With r2SCAN+rVV10, we obtain for the GeNTe (023) surface (C2/m) (top layer N, then a half-occupied layer of Te and N and, on the other side, top layer a half-occupied layer of Te, then Ge) a mean surface energy γ of 0.19 J/m² and an average isotropic surface stress (positive = tensile) of -0.3 N/m.

With r²SCAN, we obtain for the (111) surface of ScPdPtGa intermetallic (F-43m) (top layer a half-occupied layer of Pd, then Sc and, on the other side, top layer a half-occupied layer of Pd, then Ga) a mean surface energy γ of 1.40 J/m² and an average isotropic surface stress (positive = tensile) of 1.8 N/m.

Calculations on the (100) surface of Mg2CoRh5B2 (P4/mbm) (ending in Mg over Rh and, on the other side, ending in B over Rh) with r²SCAN yield a mean surface energy γ of 2.15 J/m² and an average isotropic surface stress (positive = tensile) of 0.8 N/m.

Calculations on the (10-11) surface of CaScMg6 (P-6m2) (ending in ScMg over CaMg and, on the other side, ending in 2 Mg over 2 Mg and CaMg) with r²SCAN yield a mean surface energy γ of 0.88 J/m² and an average isotropic surface stress (positive = tensile) of 0.4 N/m.

With r²SCAN, we obtain for the (110) surface of LaNb3O9 (C2/m) (ending in 2 O (out of NbO2) over O, Nb (out of NbO2), LaO, NbO2, O, NbO2, LaO, NbO2, O, NbO2 and O and, on the other side, ending in 2 O (out of NbO2) over Nb (out of NbO2) and O) a mean surface energy γ of 0.99 J/m² and an average isotropic surface stress (positive = tensile) of 0.2 N/m.

With r²SCAN, we obtain for the (10-10) surface of Sc5Ga3 intermetallic (P6_3/mcm) (top layer ScGa, then Sc and, on the other side, top layer Sc, then Sc and Ga) a mean surface energy γ of 1.40 J/m² and an average isotropic surface stress (positive = tensile) of 0.5 N/m.

With r²SCAN, we obtain for the (100) surface of YPd2In intermetallic (Fm-3m) (top layer YIn, then 2 Pd and, on the other side, top layer 2 Pd, then YIn) a mean surface energy γ of 1.40 J/m² and an average isotropic surface stress (positive = tensile) of 1.5 N/m.

With r²SCAN, we obtain for the (11-21) surface of Ti2Ge (titanium germanide) (P-62m) (top layer TiGe, then Ti and, on the other side, top layer 2 Ge, then 2 Ti) a mean surface energy γ of 1.96 J/m² and an average isotropic surface stress (positive = tensile) of 2.0 N/m.

With r²SCAN, we obtain for the (011) surface of CaCuRhO4 (calcium copper rhodium oxide) (Imma) (top layer O, then 2 O and, on the other side, top layer O, then Cu2Rh) a mean surface energy γ of 1.49 J/m² and an average isotropic surface stress (positive = tensile) of -0.2 N/m.

Calculations on the (001) surface of NiV4S8 (nickel vanadium sulfide) (C2/m) (top layer 2 S, then V and, on the other side, top layer S, then S and 2 V) with r²SCAN yield a mean surface energy γ of 0.58 J/m² and an average isotropic surface stress (positive = tensile) of 1.1 N/m.

Calculations on the (110) surface of ZrNi2 (Fd-3m) (ending in half a plane of Ni over ZrNi) with r²SCAN yield a mean surface energy γ of 2.20 J/m² and an average isotropic surface stress (positive = tensile) of 1.1 N/m.

With r²SCAN, we obtain for the (001) surface of Co2GaAl intermetallic (P4/mmm) (top layer GaAl, then 2 Co and, on the other side, top layer 2 Co, then GaAl) a mean surface energy γ of 2.56 J/m² and an average isotropic surface stress (positive = tensile) of 2.9 N/m.

Calculations on the (10-11) surface of MnAl2Si (manganese aluminum silicide) (P6_3/mmc) (top layer AlSi, then Mn and, on the other side, top layer Al, then Al) with r²SCAN yield a mean surface energy γ of 1.56 J/m² and an average isotropic surface stress (positive = tensile) of 1.1 N/m.

Calculations on the (10-1) surface of AgMo6Te6 (C2/m) (ending in Te over Te, Ag and Mo and, on the other side, ending in Te over Te and Mo) with r2SCAN+rVV10 yield a mean surface energy γ of 0.33 J/m² and an average isotropic surface stress (positive = tensile) of 0.0 N/m.

With r²SCAN, we obtain for the (100) surface of Ca2PdAuAl4 (Amm2) (ending in half a plane of Al over Al and CaPd and, on the other side, ending in half a plane of Al over CaAu) a mean surface energy γ of 1.31 J/m² and an average isotropic surface stress (positive = tensile) of 0.4 N/m.

Calculations on the (010) surface of LaNi2AsN (Cmcm) (ending in 2 Ni over As and, on the other side, ending in La over 2 N) with r²SCAN yield a mean surface energy γ of 1.05 J/m² and an average isotropic surface stress (positive = tensile) of 0.8 N/m.